the reaction AlH* → Al* + H* on Al/Ir-terminated IrAl(110) was studied in harmonic transition-state theory on rev-vdW-DF2 (remark: this method missed its lab check on barriers; an earlier saddle may be higher; only an estimate, as no saddle converged), where its log10 of the forward rate coefficient in s⁻¹ at 200 °C equals 9.6, its log10 of the forward rate coefficient in s⁻¹ at 300 °C equals 10.2, its log10 of the forward rate coefficient in s⁻¹ at 400 °C equals 10.7 and its log10 of the reverse rate constant in s⁻¹ at 300 °C, per site at unit coverages equals 9.0. Within harmonic transition-state theory on optB88-vdW//rev-vdW-DF2, the reaction CH3C(CH2)CHC(CH2)CH2* → CH3C(CH)CHC(CH2)CH2* + H* on Ru(10-15) (remark: the same calculation in rev-vdW-DF2 missed its lab check on barriers) is found to have a log10 of the forward rate coefficient in s⁻¹ at 200 °C of 6.2, a log10 of the forward rate coefficient in s⁻¹ at 300 °C of 7.5, a log10 of the forward rate coefficient in s⁻¹ at 400 °C of 8.4 and a log10 of the reverse rate constant in s⁻¹ at 300 °C, per site at unit coverages of 7.9. the reaction AlH(N(CH3)2)2* → Al(N(CH3)2)2* + H* on Al-terminated Al3Ti(110) was studied in harmonic transition-state theory on RPBE//rev-vdW-DF2, where its log10 of the forward rate coefficient in s⁻¹ at 200 °C equals 9.5, its log10 of the forward rate coefficient in s⁻¹ at 300 °C equals 10.2, its log10 of the forward rate coefficient in s⁻¹ at 400 °C equals 10.7, its log10 of the reverse rate constant in s⁻¹ at 300 °C, per site at unit coverages equals 10.7 and its log10 γ at 300 °C, γ = reaction probability per gas-surface collision equals 0.0. the reaction Rh(acac)(cod)* → Rh(cod)* + acac* on Rh(111) (acac: acetylacetonate, cod: 1,5-cyclooctadiene) was studied in harmonic transition-state theory on r2SCAN+rVV10//rev-vdW-DF2 (remark: the same calculation in rev-vdW-DF2 missed its lab check on barriers; the slab's lower magnetic state isn't used), where its log10 of the forward rate coefficient in s⁻¹ at 200 °C equals 8.7, its log10 of the forward rate coefficient in s⁻¹ at 300 °C equals 9.6, its log10 of the forward rate coefficient in s⁻¹ at 400 °C equals 10.3, its log10 of the reverse rate constant in s⁻¹ at 300 °C, per site at unit coverages equals 9.3 and its log10 γ at 300 °C, γ = reaction probability per gas-surface collision equals 0.0. Within harmonic transition-state theory on rev-vdW-DF2, the reaction AlH3(N(CH3)3)* → AlH3* + N(CH3)3* on Al/Ni-terminated NiAl(110) precovered with 1.8 (Cp) per nm² (1.64 nm² cell) (remark: this method missed its lab check on clean surfaces' barriers; only an estimate, as no saddle converged; may be too fast, as any rise to the separated fragments isn't counted) is found to have a log10 of the forward rate coefficient in s⁻¹ at 200 °C of 5.4, a log10 of the forward rate coefficient in s⁻¹ at 300 °C of 6.9, a log10 of the forward rate coefficient in s⁻¹ at 400 °C of 8.0 and a log10(sr) at 300 °C, with sr the reactive sticking coefficient without blocking by the layer of 0.0. Within harmonic transition-state theory on rev-vdW-DF2, the reaction SiH3OCH(CH2N(CH3)2)(CH3)* → dmap* + SiH3* on Ni/Si-terminated NiSi(010) (axes b < a < c) (dmap: 1-dimethylamino-2-propoxide) (remark: this method missed its lab check on barriers; the saddle has no imaginary mode on a rigid slab; the barrier may be too low, as DFT didn't follow the whole path; it probably has a faster way to split) is found to have a log10 of the forward rate coefficient in s⁻¹ at 200 °C of 12.2, a log10 of the forward rate coefficient in s⁻¹ at 300 °C of 12.3, a log10 of the forward rate coefficient in s⁻¹ at 400 °C of 12.4 and a log10 γ at 300 °C, γ = reaction probability per gas-surface collision of 0.0. the elementary step SiI2N(CH3)2* + * → SiIN(CH3)2* + I* on tetragonal MoSi2(112) with Si termination was studied in harmonic transition-state theory on RPBE//rev-vdW-DF2 (remark: the saddle has no imaginary mode on a rigid slab), where its log10 of the forward rate coefficient in s⁻¹ at 200 °C equals 12.0, its log10 of the forward rate coefficient in s⁻¹ at 300 °C equals 12.1, its log10 of the forward rate coefficient in s⁻¹ at 400 °C equals 12.1 and its log10 of the reverse rate constant in s⁻¹ at 300 °C, per site at unit coverages equals 7.4. Within harmonic transition-state theory on r2SCAN+rVV10//rev-vdW-DF2, Ti(NH)Br2(ad) → Ti(HBr)NBr(ad) on TiN(100) (N/Ti-terminated) (remark: the same calculation in rev-vdW-DF2 missed its lab check on barriers) is found to have a log10 of the forward rate coefficient in s⁻¹ at 200 °C of -19.2, a log10 of the forward rate coefficient in s⁻¹ at 300 °C of -13.5, a log10 of the forward rate coefficient in s⁻¹ at 400 °C of -9.5 and a decadic logarithm of the backward rate coefficient in s⁻¹ at 300 °C of 11.7. hydrogen transfer from adsorbed CH3OH to the N-terminated ε-TaN(10-11) surface to form adsorbed CH3O was studied in harmonic transition-state theory on rev-vdW-DF2 (remark: this method missed its lab check on barriers), where its log10 of the forward rate coefficient in s⁻¹ at 200 °C equals 11.8, its log10 of the forward rate coefficient in s⁻¹ at 300 °C equals 11.9, its log10 of the forward rate coefficient in s⁻¹ at 400 °C equals 11.9, its log10 of the reverse rate constant in s⁻¹ at 300 °C, per site at unit coverages equals -4.1 and its log10 γ at 300 °C, γ = reaction probability per gas-surface collision equals 0.0. Within harmonic transition-state theory on r2SCAN+rVV10//rev-vdW-DF2, the decomposition SiClI3* → SiClI2* + I* over MnP-structured RhSi (011), Si termination, axes b < a < c (remark: the same calculation in rev-vdW-DF2 missed its lab check on barriers; a reactant or product has no intact minimum; further bonds break past the saddle) is found to have a log10 of the forward rate coefficient in s⁻¹ at 200 °C of 11.9, a log10 of the forward rate coefficient in s⁻¹ at 300 °C of 12.0, a log10 of the forward rate coefficient in s⁻¹ at 400 °C of 12.1 and a log10 γ at 300 °C, γ = reaction probability per gas-surface collision of 0.0. splitting of chemisorbed CF3CCHC(CF3)O into adsorbed CF3CCHC(CF2)O and a fluorine adatom on Al-terminated θ-CuAl2(001) was studied in harmonic transition-state theory on rev-vdW-DF2 (remark: this method missed its lab check on barriers; the surface itself rearranges), where its log10 of the forward rate coefficient in s⁻¹ at 200 °C equals 9.9, its log10 of the forward rate coefficient in s⁻¹ at 300 °C equals 10.5 and its log10 of the forward rate coefficient in s⁻¹ at 400 °C equals 10.9. Within harmonic transition-state theory on r2SCAN+rVV10//rev-vdW-DF2, AlBr2Cl(ads) → AlBr2(ads) + Cl(ads) on Al-terminated Al3Ta(110) (remark: the same calculation in rev-vdW-DF2 missed its lab check on barriers; no saddle was found on the path) is found to have a log10 of the forward rate coefficient in s⁻¹ at 200 °C of 8.4, a log10 of the forward rate coefficient in s⁻¹ at 300 °C of 9.4, a log10 of the forward rate coefficient in s⁻¹ at 400 °C of 10.1 and a log10 γ at 300 °C, γ = reaction probability per gas-surface collision of 0.0.